HSE gives K2ReF6 (potassium hexafluororhenate(IV)) [P42/mnm, tetragonal] a theoretical energy gap of 4.17 eV. HSE predicts that KCaGeBr5 [C2/c, monoclinic] has a theoretical energy gap of 4.05 eV. HSE predicts that CsK2Bi [Fm-3m, cubic] has a theoretical energy gap of 1.07 eV. HSE predicts that C9H7NO4 [P21, monoclinic] has a theoretical energy gap of 3.30 eV. HSE predicts that Rb2KVCl6 [C2/m, monoclinic] has a theoretical energy gap of 3.05 eV. HSE gives EuZnB5O10 [P21/c, monoclinic] a theoretical energy gap of 3.14 eV. HSE predicts that AgAuC4S4O12F12 [C2/c, monoclinic] has a theoretical energy gap of 2.00 eV. r²SCAN gives La8CuAg2 [C2/m, monoclinic] a theoretical energy gap of 0.00 eV. HSE predicts that Zr6IrN4 [Cmcm] has a theoretical energy gap of 0.00 eV. HSE gives SnNbF6 [C2/m, monoclinic] a theoretical energy gap of 2.11 eV. HSE predicts that RbRa2Fe2F9 [P1, triclinic] has a theoretical energy gap of 3.96 eV. HSE predicts that LiPH2Se2 [C2/m, monoclinic] has a theoretical energy gap of 2.46 eV. HSE gives Cu2ZrTeS2 [C2/m, monoclinic] a theoretical energy gap of 0.70 eV. r²SCAN predicts that La5RhZn2 [Pbam, orthorhombic] has a theoretical energy gap of 0.00 eV. r²SCAN predicts that CaMg2MnH8 [P-3m1, trigonal] has a theoretical energy gap of 0.56 eV. Experiment gives Ni2CoS4 (Fd-3m) a band gap of 0 eV (spinel, metallic, no gap). HSE predicts that thiospinel Ni2CoS4 [Fd-3m] has a theoretical energy gap of 0.00 eV.